ZnTe (zinc telluride) (space group R-3m, No. 166), two-dimensional crystal, 1 layer
functional: mTASK
hole conductivity effective mass (directional harmonic mean): 0.265 m_e